DFT results

DFT-HSE06 run on B3 BeS(1 1 0) surface, BeS-terminated, with BeS beneath, from the bulk band edges finished: ionization potential = 7.08 eV
r2SCAN+rVV10 run on Ba6TeSe2S3(1 1 -2) surface in C2/m, no. 12, Ba-terminated, with Ba4TeSe2S3 beneath, from the bulk band edges finished: ionization potential = 4.39 eV
DFT-r2SCAN run on K2NaTlF6 in Fm-3m, (100) surface, ending in half a plane of K2F2 over NaTlF4, from the bulk band edges finished: ionization potential = 7.28 eV
DFT-r2SCAN run on ordered Mg0.75Cd0.25S(1 1 0) surface in P-43m, no. 215, MgCdS2-terminated, with Mg2S2 beneath, from the bulk band edges finished: ionization potential = 6.80 eV